When a metal with a share of the trapped electrons at interstitial H (charge -1; with two electrons trapped on metals) in amorphous-phase Ga2O3 is calculated with LAK on r²SCAN geometries (remark: such values missed their lab check; a learned potential made the glass; some sites may ionize in a larger cell; most sites include a lasting rearrangement of the glass), the size of the quadrupole coupling C_Q of ⁷¹Ga (mean over 60 sites where that is Ga) is 26.7 MHz, the size of the quadrupole coupling C_Q of ⁷¹Ga (lowest of 60 sites where that is Ga) is 10.1 MHz, the size of the quadrupole coupling C_Q of ⁷¹Ga (highest of 60 sites where that is Ga) is 47.6 MHz, the scatter (1σ) of the size of the quadrupole coupling C_Q of ⁷¹Ga (over 60 sites where that is Ga) is 6.4 MHz, the size of the quadrupole coupling C_Q of ⁷¹Ga (mean over the 45 sites where it's bonded to 3 O) is 26.9 MHz and the size of the quadrupole coupling C_Q of ⁷¹Ga (mean over the 14 sites where it's bonded to 4 O) is 24.4 MHz.